DFT results

r²SCAN run on HfWN2 (space group P-6m2), +3% uniaxial strain along [1-100], other dimensions held finished: density of states within about 0.2 eV of the Fermi level = 0.322 states/eV per atom, energy relative to the unstrained cell = 11.04 meV/atom, uniaxial stress, positive in tension = 10.46 GPa
GGA-PBEsol run on TaZrN2 (space group No. 123) finished: density of states within about 0.2 eV of the Fermi level = 0.398 states/eV per atom
r²SCAN run on PtCu3 (space group C2/m), -0.75% biaxial strain in the (100) plane finished: density of states within about 0.2 eV of the Fermi level = 0.343 states/eV per atom, mean Fermi velocity = 7.086 10⁵ m/s, energy relative to the unstrained cell = 1.723 meV/atom, mean in-plane stress, positive in tension = -2.594 GPa
SCAN run on YCo2Ge2 (space group No. 139) finished: density of states within about 0.2 eV of the Fermi level = 0.451 states/eV per atom
r2SCAN+rVV10 run on TaRuP2 (space group No. 25) finished: density of states within about 0.2 eV of the Fermi level = 0.466 states/eV per atom, mean Fermi velocity = 4.146 10⁵ m/s
GGA-PBEsol run on MnP-type palladium monogermanide (space group No. 62) finished: density of states within about 0.2 eV of the Fermi level = 0.290 states/eV per atom
r2SCAN+rVV10 run on NbTi3C2Si2 (space group No. 25), ε_biax = +1% in the (010) plane finished: density of states within about 0.2 eV of the Fermi level = 0.615 states/eV per atom
r²SCAN run on TaTiN2 (space group No. 123), ε_biax = +1.6% in the (001) plane finished: density of states within about 0.2 eV of the Fermi level = 0.437 states/eV per atom, mean Fermi velocity = 8.475 10⁵ m/s, mean in-plane stress, positive in tension = 11.46 GPa
PBE+U run on copper indium oxide (space group No. 99) finished: density of states within about 0.2 eV of the Fermi level = 0.333 states/eV per atom, mean Fermi velocity = 5.155 10⁵ m/s
r²SCAN run on ordered Si0.5Sn0.5 (space group No. 225), ε_biax = +1.5% in the (001) plane finished: density of states within about 0.2 eV of the Fermi level = 0.519 states/eV per atom, mean Fermi velocity = 12.76 10⁵ m/s, energy relative to the unstrained cell = 6.419 meV/atom, mean in-plane stress, positive in tension = 2.899 GPa
GGA-PBE run on ordered W0.5Mo0.5 (space group No. 67) finished: density of states within about 0.2 eV of the Fermi level = 0.548 states/eV per atom, mean Fermi velocity = 7.399 10⁵ m/s
GGA-PBE run on L12 Pt3Fe (space group Pm-3m) (remark: not the ground state) finished: density of states within about 0.2 eV of the Fermi level = 1.098 states/eV per atom, mean Fermi velocity = 3.106 10⁵ m/s, spin polarisation near the Fermi level = -35.45 %, largest spin moment on one atom = 3.205 μB; vs measured: ordered moment = 3.3 μB (Cu3Au type, for Fe, atomically ordered, neutron diffraction)
GGA-PBE run on B2 RuTi (space group Pm-3m) finished: density of states within about 0.2 eV of the Fermi level = 0.272 states/eV per atom, mean Fermi velocity = 6.330 10⁵ m/s
GGA-PBEsol run on C40 NbSi2 (space group P6422) finished: density of states within about 0.2 eV of the Fermi level = 0.393 states/eV per atom
r²SCAN run on Ti2ZrMoGe4 (space group No. 12) finished: density of states within about 0.2 eV of the Fermi level = 0.524 states/eV per atom
GGA-PBEsol run on ordered W0.625Mo0.375 (space group No. 155) (remark: doubtful) finished: density of states within about 0.2 eV of the Fermi level = 0.469 states/eV per atom